Formula	Case	Functional	Onset of strong absorption (10 per μm) [eV]	Reflectance at 589 nm [%]	Refractive index at 589 nm	Extinction coefficient at 589 nm	Refractive index at 193 nm	Extinction coefficient at 193 nm	lab value
CaIrO3-type MgSiO₃	at p = 3 GPa	HSE06	8.619	6.812	1.706	0.000	1.834	0.000	MgSiO3 (clinoenstatite) at ambient pressure: refractive index = 1.66 (at 589 nm, single listed index)
coesite (SiO₂)	-	DD-RSH-CAM	12.00	3.667	1.474	0.000	1.527	0.000	refractive index = 1.599 (coesite, monoclinic, at 589 nm)